Computed values

Q: What does HISS give for an O vacancy with added H and F near the interface of amorphous HfO2 on amorphous SiO2 (1.2 Å from interface 1 on the amorphous HfO2 side) (remark: one site in one model; a nearby site is lower; a lower state of another sort isn't counted; a lower structure may be missing; not checked against measurements)?
A: The reaction energy of passivation referenced to H2 and F2 molecules (exothermic < 0), Fermi level at amorphous HfO2 mid-gap is -5.29 eV and the reaction energy for defect + HF → passivated defect (negative if exothermic), Fermi level at midgap of amorphous HfO2 is -2.25 eV.

Q: What does r2SCAN+rVV10 give for a zero-bias junction of w-ZnO(0001) with C-terminated TaC(111) on both sides (monodomain film of 8 cation layers, rocksalt TaC electrodes strained to the film lattice, sharp interfaces, layer index increasing along P) (remark: not checked against measurements)?
A: The average atoms-in-molecules (AIM) charge per cation in cation layer 7 is 1.27 e and the average atoms-in-molecules (AIM) charge per cation in cation layer 8 is 1.20 e.

Task: estimate the r²SCAN result for the Ta_Ru-O_i pair in ruthenium (P63/mmc, hexagonal) (supercell with 96 lattice sites) (remark: not checked against measurements; only an order of magnitude, with no vibrational entropy).
Answer: log₁₀ Keq for the pairing reaction X + Y ⇌ XY at 100 °C (dilute limit, concentrations normalized per host atom) 8.6 and log₁₀ Keq for the pairing reaction X + Y ⇌ XY at 400 °C (dilute limit, concentrations normalized per host atom) 5.0

Task: estimate the DD-PBE0 result for interstitial Cl in amorphous In-Ga oxide (In:Ga = 1:5) (at a site where it rests at charge -1 as a chloride ion, with Cl bonded to In at 2.57 Å, In at 2.94 Å, Fermi level at the conduction band minimum, against ½Cl2) (remark: a learned potential made the glass; not checked against measurements; one site in one model; includes a lasting rearrangement of the glass).
Answer: E_form, charge state -1 -1.71 eV